When the recoil ejection of O from the surface of amorphous SiO2 with 4.1 Si-CH3 per nm² (single trajectory, O bonded to 2 Si atoms of the slab and 1.86 Å lower than the highest atom, given 10.5 eV of kinetic energy along the outward normal, 1.45 nm² supercell, T = 0 K) is calculated with r2SCAN molecular dynamics (remark: a learned potential made the glass), the magnetic moment within the O's atomic spheres (at 86.98 fs) is 1.56 μB, the magnetic moment within the O's atomic spheres (at 107.98 fs) is 1.55 μB and the magnetic moment within the O's atomic spheres (at 127.48 fs) is 1.56 μB.